{"compound": "β-Si₃N₄ (0001) with surface densities of 6.0 nm⁻² for NH₂ and 6.0 nm⁻² for NH", "system": "surface N atom (bonded to 2 H and Si, and to Hf of the adsorbate; donating an H bond to N; 0.1 Å above the adsorbate-free surface's top heavy atom; one of 2 alike) beside the adsorbed product of the step N-HfCl(NH2)2* + NH3 → N-Hf(NH2)3* + HCl (earlier: HfCl4 binds at N-H and loses Cl as HCl, then NH3 replaces the grafted group's Cl with NH2, releasing HCl (twice)), adsorbed at an areal density of 0.67/nm²", "method": "r²SCAN ΔSCF on r²SCAN+rVV10 geometries", "remark": "its lab check passed, but had no case like this; the product may have lower forms", "N 1s XPS peak position on a binding-energy scale zeroed at the adsorbate-free surface's vacuum level and calibrated with one measured line [eV]": 402.44, "N 1s binding energy shift relative to the substrate peak [eV]": 2.02, "initial-state contribution to the substrate-referenced nitrogen 1s binding-energy shift [eV]": 1.26, "relaxation contribution to the N 1s chemical shift with respect to the substrate peak [eV]": 0.76}